Calculated properties

crystal & space group & case & method & remark & result \\
\hline
SrCa₂Te₃ & Immm & - & DD-r²SCANH & - & calculated VBM–CBM gap 2.92 eV \\
Al₃W₂V & P4/mmm & - & PBEsol+DMFT & - & maximum long-time d-shell magnetic moment in the paramagnetic phase 0.696 Bohr magnetons; instantaneous d-shell moment (maximum over sites) 2.026 Bohr magnetons; effective mass enhancement 1.281 \\
NaLiBF₅ & C2/c & - & GGA-PBEsol & - & me* 0.66 m_e \\
Li₂PbS₃ & Imm2 & - & PET-MAD-S 1.6 (machine-learned potential) & - & lowest optical phonon frequency at Γ (imaginary shown as negative) 82.96 1/cm; isotropic average of the lattice thermal conductivity tensor at 300 K 8.495 W m-1 K-1; direction-averaged lattice contribution to the thermal conductivity at 300 K with every element isotopically pure 8.613 W m-1 K-1 \\
SrNiZnGe2 & I4mm & - & r2SCAN meta-GGA & - & electrical resistivity at 300 K 24.8 uOhm cm \\
zircon-type HfSiO₄ & - & (100) in-plane biaxial strain of -1% & PET-MAD-S 1.6 (machine-learned potential) & - & E_strain 3.933 meV per atom; mean in-plane stress σ∥ (positive = tensile) -5.923 GPa \\
Au₃Ag & Pmm2 & P = 1.5 GPa & HSE06 hybrid DFT & - & calculated VBM–CBM gap 0.00 eV \\
GaB₃As₂PSb & Cm & - & DFT-LDA & - & volume 15.8 Å^3/atom \\
Hf₂TiS₆ & R3̄ & - & r²SCAN+D3(BJ) & - & calculated VBM–CBM gap 0.80 eV \\
Al5As2Sb3 & Imm2 & - & DFT-LDA & - & volume 25.8 Å^3/atom \\
MgZnS2 & P3m1 & - & WC & - & calculated VBM–CBM gap 2.57 eV \\
TaAu & P4/mmm & - & EAM (force field) & doubtful: it relaxed to a cell whose proportions differ from the given one's by over 8%; without LO-TO splitting & top zone-centre optical mode 108 1/cm \\